Computed values

[PBE0@PBE] Ba2HfO4 (space group I4/mmm): theoretical band gap = 5.74 eV
[HSE06 hybrid DFT] TaCoAl2 (space group P4/mmm): theoretical band gap = 0.00 eV
[PBEsol+DMFT] CsRhSeS (space group R3m): theoretical band gap = 1.30 eV
[r2SCAN meta-GGA] K2Mg2Si2O7 (space group P-31m): theoretical band gap = 6.06 eV
[DFT (PBEsol)] Ga3Al2Sb5 (space group C2), (100) surface, 19.4 Å film: theoretical band gap = 0.65 eV; vs measured: Al0.4Ga0.6Sb (alloy, F-43m): band gap 1.16 eV (300 K, cast ingot, p-type 8.6e17 to 2.8e18 cm-3, optical)
[HSE06 hybrid DFT] Sn2BiSbSe5 (space group Cm): theoretical band gap = 0.00 eV
[r2SCAN meta-GGA] Sc2SbTe (space group P4/mmm), (110) surface, 11.6 Å film: theoretical band gap = 0.00 eV
[HSE03+SOC] CsLiPbSe2(001) surface (space group C2/m), 9.8 Å thick layer: theoretical band gap = 1.79 eV
[HISS+SOC] HfPt2, (101) film, about 13 Å thick ({301} on the underlying tetragonal axes): theoretical band gap = 0.00 eV
[HSE06 hybrid DFT] Si2CGe(010) surface (space group C2/m), 5.3 Å thick layer: theoretical band gap = 0.00 eV
[r2SCAN meta-GGA] BaPb2Nb2O8 (space group R3m): theoretical band gap = 4.06 eV
[HSE06 hybrid DFT] WPd3Cu2(110) surface (space group P4/mmm), 3.9 Å thick layer: theoretical band gap = 0.00 eV
[HSE06 hybrid DFT] V5Cr3(110) surface (space group P4/mmm), 8.2 Å thick layer: theoretical band gap = 0.00 eV
[HISS] MgSc2SnO6, (10-10) film, about 9 Å thick (on the ordered crystal's own axes): theoretical band gap = 3.18 eV
[r2SCAN meta-GGA] orthorhombic TlO4Cl(001) surface, 11.2 Å thick layer: theoretical band gap = 5.44 eV
[HISS+SOC] YSO(110) surface (space group Cmce), 5.1 Å thick layer: theoretical band gap = 3.86 eV
[BEEF-vdW] Sc3Zr2Co2(001) surface (space group C2/m), 14.9 Å thick layer: theoretical band gap = 0.00 eV
[HSE06 hybrid DFT] Mn2CoAl(110) surface (space group P4mm), 8.0 Å thick layer: theoretical band gap = 0.00 eV
[DFT (PBEsol)] La2Co2Ge2N(010) surface (space group C2/m), 7.9 Å thick layer: theoretical band gap = 0.00 eV
[HSE12s] LiMn3Pt4Sn4 (space group P-43m): theoretical band gap = 0.00 eV
[HSE12s+SOC] PtZnIn (space group F-43m), (110) surface, 10.9 Å film: theoretical band gap = 0.00 eV
[HISS] Y5RhAu4 (space group P4/mmm), (110) surface, 5.0 Å film: theoretical band gap = 0.00 eV
[HSE06 hybrid DFT] Sc2AsSe (space group R-3m), (11-20) surface, 5.7 Å film: theoretical band gap = 0.00 eV
[HSE06 hybrid DFT] LaAuAs (space group P3m1), (11-20) surface, 8.8 Å film: theoretical band gap = 0.00 eV
[GW (G₀W₀@r²SCAN)] Zr3TiS8 (space group R-3m), free-standing 2D crystal, 2-layer stack: theoretical band gap = 1.87 eV
[LDA+U] Sr2BiSbV2O10 (space group P1): theoretical band gap = 2.73 eV
[evGW0@r²SCAN] GaAlPAs (space group P3m1): theoretical band gap = 1.95 eV
[HSE06 hybrid DFT] Pb4SnSTe4(010) surface (space group Cm), 6.9 Å thick layer: theoretical band gap = 0.59 eV
[revTPSS] K2MgSnTe4 (space group I-42m), (100) surface, 17.1 Å film: theoretical band gap = 1.38 eV
[HSE12] Pb4SnSe5 (space group C2/m): theoretical band gap = 0.66 eV
[HISS] Pt2NiAg (space group R-3m), (11-20) surface, 4.1 Å film: theoretical band gap = 0.00 eV
[r2SCAN meta-GGA] CsK2At3(10-10) surface (space group P-3m1), 13.5 Å thick layer: theoretical band gap = 2.70 eV